Computed values

formula & space group & system & theory & remark & result \\
\hline
Co3 Si1 & No. 194 & As-for-Si substitution (AsSi), 1 in every 6 substituted & DFT-LDA & - & N(E) within ~0.4 eV of E$_F$ 1.378 states/eV per atom \\
Al1 Se2 Y4 & No. 11 & neutral Al vacancy defect (VAl), 28-atom simulation cell & r2SCAN+SOC & - & N(E) within ~0.4 eV of E$_F$ 0.700 states/eV per atom \\
YPt2Ni3 & P6/mmm & - & HISS & - & N(E) within ~0.4 eV of E$_F$ 0.357 states/eV per atom \\
Ir1 Ti1 & No. 63 & - & DFT (PBEsol) & - & N(E) within ~0.4 eV of E$_F$ 0.788 states/eV per atom; Voigt–Reuss–Hill shear modulus 87.12 GPa; isotropic Young's modulus in the Voigt–Reuss–Hill (VRH) scheme 233.9 GPa; ν$_H$ 0.343; longitudinal acoustic velocity (polycrystalline average) 5.162 km s⁻¹; isotropic aggregate V$_S$ 2.525 km s⁻¹ \\
Bi1 P2 Sc3 & No. 194 & neutral Sc-on-Bi antisite (ScBi), 36-atom simulation cell & OFR2 & - & N(E) within ~0.4 eV of E$_F$ 0.455 states/eV per atom \\
Co4 Ir1 Ru2 Ti1 & No. 12 & - & HSE12 & - & N(E) within ~0.4 eV of E$_F$ 0.608 states/eV per atom \\
Al3 Sc2 Zn1 & No. 166 & Hf-for-Sc substitution (HfSc), 1 in every 8 substituted & DFT (PBEsol) & - & N(E) within ~0.4 eV of E$_F$ 0.662 states/eV per atom \\
TaWGe2Si2 & P4/mmm & neutral Si-on-Ge antisite, 24-atom cell & r2SCAN+SOC & - & N(E) within ~0.4 eV of E$_F$ 0.226 states/eV per atom \\
Mo1 Nb1 W2 & No. 225 & - & r2SCAN meta-GGA & - & N(E) within ~0.4 eV of E$_F$ 0.414 states/eV per atom \\
6R-TaS$_2$ & - & - & optB88-vdW & - & N(E) within ~0.4 eV of E$_F$ 0.529 states/eV per atom \\
Pt3TeS3Se2 & P3m1 & Sb substituting for S (site 1 of 3), 1 in 12 & r2SCAN+D3(BJ) & - & N(E) within ~0.4 eV of E$_F$ 0.211 states/eV per atom \\
Ba2 Cu1 O3 & No. 71 & Ge-for-Cu substitution (GeCu), 1 in every 5 substituted & HSE06 hybrid DFT & - & N(E) within ~0.4 eV of E$_F$ 0.048 states/eV per atom \\
Ag7 Au1 Ge2 Sb1 & No. 8 & - & DFT-LDA & - & N(E) within ~0.4 eV of E$_F$ 0.331 states/eV per atom \\
Pt9CuIn2 & P4/mmm & neutral C interstitial, 24-atom cell & TM & - & N(E) within ~0.4 eV of E$_F$ 0.694 states/eV per atom \\
SrAuSi & P3m1 & neutral Si vacancy, 54-atom cell & r2SCAN meta-GGA & - & N(E) within ~0.4 eV of E$_F$ 0.487 states/eV per atom \\
Mg8 Sr1 Zn4 & No. 12 & neutral Zn vacancy defect (VZn), 26-atom simulation cell & r2SCAN meta-GGA & - & N(E) within ~0.4 eV of E$_F$ 0.382 states/eV per atom \\
Pt2 Se8 Sn1 Ta1 & No. 6 & neutral Ta-on-Pt antisite (TaPt) (site 1 of 2), 24-atom simulation cell & HSE03 & - & N(E) within ~0.4 eV of E$_F$ 0.253 states/eV per atom \\
Ca1 Y1 Zn4 & No. 71 & neutral Ca vacancy defect (VCa), 24-atom simulation cell & GAM & - & N(E) within ~0.4 eV of E$_F$ 0.699 states/eV per atom \\
As1 In1 Pd3 & No. 1 & Hg-for-In substitution (HgIn) (site 1 of 2), 1 in every 6 substituted & SOGGA & - & N(E) within ~0.4 eV of E$_F$ 0.396 states/eV per atom \\
Ni1 S6 Ta3 & No. 182 & Mn-for-Ni substitution (MnNi), 1 in every 4 substituted & HSE06 hybrid DFT & doubtful: the cell isn't fully relaxed & N(E) within ~0.4 eV of E$_F$ 0.244 states/eV per atom; electron spin polarization in an energy window around E$_F$ 34.82 %; total spin magnetic moment of the cell 8.477 μ_B; max. atomic spin moment m$_s$ 4.044 μ_B \\
Cu1 Te1 Y2 & No. 11 & Co-for-Cu substitution (CoCu), 1 in every 8 substituted & r2SCAN meta-GGA & - & N(E) within ~0.4 eV of E$_F$ 0.619 states/eV per atom \\
MgPt4PdSb & P4/mmm & neutral Pd-on-Mg antisite, 28-atom cell & MVS & - & N(E) within ~0.4 eV of E$_F$ 0.477 states/eV per atom \\
As2 Mo3 P6 W1 & No. 8 & - & HSE12s & - & N(E) within ~0.4 eV of E$_F$ 0.131 states/eV per atom \\
N3 Nb2 Zr1 & No. 155 & C-for-N substitution (CN), 16.7% C doping & r2SCAN meta-GGA & - & N(E) within ~0.4 eV of E$_F$ 0.365 states/eV per atom \\